Calculated properties

crystal; symmetry; system; theory; remark; result
CuAu-I ordered In0.5Ga0.5As; P-4m2, #115; As-site S next to a missing As atom (SAs–VAs), In and Ga in alternate (001) planes (the real alloy is mostly random), charge 0, C1 symmetry, local vibrational mode: the only one; r²SCAN; may lie within the host's longitudinal optical band; "harmonic wavenumber 276 cm-1; harmonic wavenumber (64-site cell, one k-point) 275 cm-1; harmonic wavenumber (³⁴S in place of ³²S at the defect's S) 271 cm-1"
Si; -; substitutional Pt atom next to a substitutional S atom (PtSi–SSi), charge -2, C1 symmetry, local vibrational mode: the 2nd highest of 2, mostly of atoms other than the defect's S; r²SCAN; less sure, as it changed much in a smaller cell; "harmonic wavenumber 527 cm-1; harmonic wavenumber (³⁴S in place of ³²S at the defect's S) 526 cm-1"
AlN; -; Al-site Si next to a N self-interstitial (Si_Al–N_i), charge +1, Cs symmetry, local vibrational mode: the highest of 2, mainly a stretch of N-N; PBEsol at r2SCAN's lattice; -; harmonic wavenumber 1317 cm-1
α-cristobalite SiO2(101) with 4.9 single silanols per nm²; -; band of the O-H stretch of OH bonded to Ge (one mode per cell) at the reacting site after the step Ge-O-H* + HfCl4 → Ge-O-HfCl3* + HCl (earlier: GeCl4 binds at O-H and loses Cl as HCl, then H2O replaces the grafted group's Cl with OH, releasing HCl (three times)), 1.6 nm² cell; PBEsol; "such values missed their lab check in r2SCAN+rVV10; the product may have lower forms"; harmonic wavenumber 3646 cm-1
clean Si0.75Ge0.25(001)-2×1; -; "band of the Si-Si stretch of SiH bonded to two Cl and Si (mixed with the symmetric Si-Cl stretch of Cl bonded to Si; motion of the slab's own bonds; one mode per cell) at the reacting site after the step SiH2Cl2(g) → SiHCl2* + H* (at the two atoms of one dimer (bare Si and bare Si)), 2.4 nm² surface cell"; rev-vdW-DF2; the product may have lower forms; harmonic wavenumber 430 cm-1
orthorhombic HfO2; Pca21, #29; O self-interstitial (O_i), charge 0, at a 3-fold site of O, C1 symmetry, local vibrational mode: the only one, mainly a stretch of O-O; r²SCAN; its lab check passed, but had no case like this; "harmonic wavenumber 946 cm-1; harmonic wavenumber (¹⁸O in place of ¹⁶O at the defect's O) 918 cm-1; harmonic wavenumber (¹⁸O in place of ¹⁶O at an O 1.45 Å from the defect's O) 923 cm-1"
clean Ir(111) surface; -; band of the Ir-H stretch of IrH bonded to 9 Ir (2 modes per cell) at the reacting site after the step H2 → H* + H* (H2 dissociates at a bond to H), 1.0 nm² surface cell; rev-vdW-DF2; "such values missed their lab check in r2SCAN+rVV10; the product may have lower forms"; harmonic wavenumber (intensity-weighted mean) 2135 cm-1
amorphous InGaZnO4 surface with 6.9 OH groups per nm²; -; "band of the O-H stretch of hydrogen-bonded OH bonded to Ga and In (the lower in wavenumber of 2 such; one mode per cell) at the reacting site before the step O-H* + O-WF5* → (O)2WF4* + HF (earlier: WF6 binds at O-H and loses F as HF), 1.2 nm² surface cell"; rev-vdW-DF2; "such values missed their lab check in r2SCAN+rVV10; one small patch, and a learned potential made the glass"; harmonic wavenumber 3100 cm-1
bare Rh(111); -; "band of the skeletal bend at CH bonded to two C and Co (mixed with the antisymmetric Co-C stretch of CH bonded to two C and Co; 2 modes per cell) at the reacting site after the step CoCp(CO)2 → Co(C5H5)(CO)* + CO*, 1.0 nm² cell"; r2SCAN+rVV10; "such values missed their lab check in r2SCAN+rVV10; the product may have lower forms"; "harmonic wavenumber (intensity-weighted mean) 590 cm-1; harmonic wavenumber with D in place of H 518 cm-1"
hexagonal La2O3; -; La-site Hf next to La-site Si (HfLa–SiLa), charge +2, at a 4-fold site of O, C1 but nearly Cs symmetry, local vibrational mode: the 2nd highest of 4 found about its light atoms; r²SCAN; its lab check passed, but had no case like this; "harmonic wavenumber 832 cm-1; harmonic wavenumber (³⁰Si in place of ²⁸Si at the defect's Si) 819 cm-1"
clean Ru(0001) surface; -; "band of the antisymmetric N-C stretch of CH3 bonded to N (mixed with the rock of CH3 bonded to N; one mode per cell) at the reacting site before the step NMe2* → MeN=CH2* + H* (earlier: NMe2 is adsorbed alone), 1.0 nm² surface cell"; PBEsol; such values missed their lab check in r2SCAN+rVV10; harmonic wavenumber 1127 cm-1
quartz-type GeO2; -; Ge-site Al next to Ge-site P (AlGe–PGe), charge 0, C1 symmetry, local vibrational mode: the highest of 12, mainly a stretch of O-P; RPBE at r2SCAN's lattice; its lab check passed, but had no case like this; harmonic wavenumber 1132 cm-1
hydroxylated α-Al2O3(0001) (15.3 bridging OH/nm²); -; "band of the O-H stretch of weakly hydrogen-bonded OH bonded to two Al (the higher in wavenumber of 2 such; one mode per cell) at the reacting site before the step O-H* + O-SiMe2(NMe2)* → (O)2SiMe2* + HNMe2 (earlier: SiMe2(NMe2)2 binds at O-H and loses NMe2 as HNMe2), 1.4 nm² surface cell"; PBEsol; such values missed their lab check in r2SCAN+rVV10; harmonic wavenumber 3751 cm-1
cassiterite (SnO2); -; Sn-site Ga next to O-site N (GaSn–NO), charge +4, C1 symmetry, local vibrational mode: the highest of 4 found about its light atoms; PBEsol at r2SCAN's lattice; its lab check passed, but had no case like this; harmonic wavenumber 1239 cm-1
clean Al(111) surface; -; "band of the antisymmetric Al-N stretch of N bonded to two Al and two C (mixed with the skeletal bend at N bonded to two Al and two C; one mode per cell) at the reacting site before the step SiMe3* → SiMe2* + Me* (earlier: SiMe3(NMe2) dissociates at its bond to NMe2), 1.1 nm² surface cell"; rev-vdW-DF2; such values missed their lab check in r2SCAN+rVV10; harmonic wavenumber 408 cm-1
4H-SiC; -; Si-site P next to a missing Si atom (PSi–VSi), 4H polytype, charge -3, Cs symmetry, local vibrational mode: the 3rd highest of 3 found about its light atoms, mostly of atoms other than the defect's P, in a phonon gap; RPBE at r2SCAN's lattice; "its lab check passed, but had no case like this; the defect has a further local mode, which wasn't calculated"; harmonic wavenumber 693 cm-1
β-Si3N4(0001) with NH2 and NH coverages of 6.0 and 6.0 nm⁻²; -; band of the rock of CH3 bonded to O (4 modes per cell) at the reacting site after the step N-H* + SiPh(OMe)3 → N-SiPh(OMe)2* + MeOH, 1.5 nm² surface cell; r2SCAN+rVV10; "such values missed their lab check in r2SCAN+rVV10; the product may have lower forms"; "harmonic wavenumber (intensity-weighted mean) 1198 cm-1; harmonic wavenumber with D in place of H 930 cm-1"
rhombohedral perovskite AlLaO3; -; O-site N next to La-site Sr (NO–SrLa), charge +2, C1 symmetry, local vibrational mode: the 2nd highest of 3 found about its light atoms, mainly a stretch of O-N; PBEsol at r2SCAN's lattice; its lab check passed, but had no case like this; harmonic wavenumber 871 cm-1
H-passivated Si0.5Ge0.5(100)-2×1 surface with one H atom per dimer atom; -; "band of the symmetric Hf-N stretch of N bonded to two C and Hf (mixed with the rock of CH3 bonded to N; symmetric N-C stretch of CH3 bonded to N; one mode per cell) at the reacting site after the step Si-H* + Hf(NMe2)4 → Si-Hf(NMe2)3* + HNMe2, 1.2 nm² surface cell"; r2SCAN+rVV10; "one random arrangement of the alloy; the product may have lower forms"; "harmonic wavenumber 539 cm-1; harmonic wavenumber with D in place of H 478 cm-1"
2H-MoS2; P63/mmc, #194; S-site O next to Mo-site Ti (OS–TiMo), 2H polytype, at the measured lattice, charge 0, Cs symmetry, local vibrational mode: the 2nd highest of 4; PBEsol; may lie within the host's longitudinal optical band; harmonic wavenumber 488 cm-1
GaP; -; interstitial H next to interstitial H (H_i–H_i), charge 0, D2d symmetry, local vibrational mode: the 2nd highest of 3, mainly a rattling of the whole H2 molecule, 2-fold degenerate; PBEsol at r2SCAN's lattice; -; harmonic wavenumber (64-site cell, one k-point) 785 cm-1
HfZrO4; Pc; N on O's site next to N on O's site, polar orthorhombic phase, Hf and Zr in alternate (001) planes, charge +3, at a 3-fold site of O and a 4-fold site of O, C1 symmetry, local vibrational mode: the only one, mainly a stretch of N-N; RPBE at r2SCAN's lattice; its lab check passed, but had no case like this; harmonic wavenumber 1848 cm-1
Ge(100)-(2×1), with one SH and one H on each dimer, and every SH on the same side of the row; -; band of the Ge-S stretch of SH bonded to Ge (2 modes per cell) at the reacting site before the step S-H* + SiMe3(NMe2) → S-SiMe3* + HNMe2, 1.3 nm² cell; rev-vdW-DF2; -; harmonic wavenumber (intensity-weighted mean) 354 cm-1
wurtzite BeO; P63mc, #186; Be-site B next to interstitial H (B_Be–H_i), charge -4, C1 symmetry, local vibrational mode: the highest of 2, mainly a stretch of B-H; PBEsol at r2SCAN's lattice; the structure may be metastable in r2SCAN; harmonic wavenumber 2770 cm-1